| formula | symmetry | case | theory | remark | result |
|---|---|---|---|---|---|
| Ta₄N₅ | I4/m | one F atom captured by the Ta monovacancy, F coordination: 2 Ta + 3 N | r²SCAN | not checked against measurements | vacancy trapping energy of interstitial fluorine neglecting zero-point energy (positive when trapping is favorable) 0.99 eV; interstitial F–vacancy binding energy including zero-point energy (positive = attractive) 0.99 eV |
| W₂C | P3̄1m | one F atom captured by the W monovacancy, F coordination: 3 W + 1 C | r²SCAN | not checked against measurements | vacancy trapping energy of interstitial fluorine neglecting zero-point energy (positive when trapping is favorable) 1.95 eV; interstitial F–vacancy binding energy including zero-point energy (positive = attractive) 1.92 eV |
| Nb₄N₃ | I4/mmm | one F atom captured by the Nb monovacancy, lowest in energy of the symmetry-distinct Nb sites, F coordination: 5 Nb + 12 N | PBEsol on rescaled r²SCAN geometries | not checked against measurements; the lowest interstitial has a host atom off its site, which may take a high barrier to reach | vacancy trapping energy of interstitial fluorine neglecting zero-point energy (positive when trapping is favorable) 1.75 eV; energy released when the vacancy captures an interstitial F atom (positive if exothermic, with r²SCAN zero-point correction) 1.75 eV |